crystal  symmetry  system  theory  remark  result  experiment
bcc Mo  -  -  GGA-PBEsol  -  average Fermi velocity 7.888 10⁵ m/s; Voigt–Reuss–Hill shear modulus 124.0 GPa; VRH Young's modulus 323.7 GPa; elastic constant C11 488.1 GPa; elastic constant C12 172.0 GPa; elastic constant C44 105.3 GPa  shear modulus = 126 GPa (bcc), Young's modulus = 324 GPa (bcc), C11 = 441 GPa (bcc, single crystal, 300 K, adiabatic), C12 = 176 GPa (single crystal, 293 K, ultrasonic), C44 = 109.2 GPa (single crystal, 273 K)
rhombohedral Cd4 Mg3 S2 Se5  R3m, No. 160  -  PET-OMAD-S (machine-learned potential)  -  compression modulus 51 GPa  -
trigonal Bi2 Pb1 Sn1  P3m1, No. 156  biaxial ε∥ = +0.75%, (0001) plane  PW91  -  density of states N(E) averaged over approximately EF ± 0.2 eV 0.287 states/eV per atom  -
orthorhombic Ti1 W6  Fmmm, No. 69  -  GFN1-xTB (tight binding)  without LO-TO splitting  ω_max(Γ) 359 cm⁻¹  -